First-principles data

According to r2SCAN+rVV10, trigonal ordered CaI1.5Br0.5 (P-3m1) has an energy per unit area required to peel a layer from the bulk of 9.6 meV/Å^2, an E_exfol/atom of 54 meV/atom, a single-layer ionisation potential of 7.10 eV and a single-layer electron affinity of 2.67 eV.